DFT results

| crystal | space group | case | method | remark | result |
|---|---|---|---|---|---|
| monoclinic lithium metaborate | - | - | HSE06, on the structure from r2SCAN, of the electrons alone, at long wavelengths | - | optical birefringence from the HSE06 hybrid functional 0.129; index of refraction calculated with HSE06 1.568 |
| Ru2TiGe | P6_3/mmc, #194 | - | HSE06 | - | calculated Eg 0.00 eV |
| Zn(OH)2·H2O | P31c, #159 | - | r²SCAN | - | B0 30 GPa |
| K3C4S | P3m1 | - | r2SCAN+rVV10 | - | formation energy -0.46 eV per atom |
| Hf2Ti3NbC2N4 | P-3m1, #164 | (01-14) surface plane | GGA-PBEsol | - | WF 2.96 eV |
| MnAlSi | P4/nmm | temperature: 300, grain: 20 | r²SCAN | - | c-axis κ_lat at 300 K from first-principles Boltzmann transport (r²SCAN) 27.24 W/mK |
| MnAg3 | Imma, #74 | - | r²SCAN | - | average volume per atom 16.9 A^3/atom |
| LuHf3Be4Ge3Si | P-6m2, #187 | - | r²SCAN | - | formation energy -0.63 eV per atom |
| Sn2Te3 | R-3m, #166 | spin-orbit: if heavy | Eliashberg theory (on r2SCAN's linear response, with PBEsol's spin-orbit correction) | relaxed again to a c axis 6% longer than its try's | isotropic Eliashberg Tc 2.8 K; anisotropic Migdal–Eliashberg critical temperature Tc (r²SCAN, SOC-corrected where applicable) 3.0 K; λep 0.83; Sommerfeld constant from r2SCAN with any spin-orbit coupling correction included 11.40 mJ/(mol K²) |
| MoBO3 | C2/c | - | r2SCAN+U | - | theoretical density 5.64 g/cm3; decomposition energy (negative if stable) 119 meV per atom |
| Rb2Mo3O9(TeO3) | P31c, #159 | - | G0W0@r2SCAN (with r2SCAN's spin-orbit coupling added) | - | calculated direct QP gap (G₀W₀+SOC) 4.55 eV; calculated energy of the minimum direct gap above Eg in G₀W₀ with SO coupling 0.00 eV |
| bismuth orthoborate | Cc, #9 | - | HSE06 | - | magnetization M 0.00 Bohr magnetons per atom |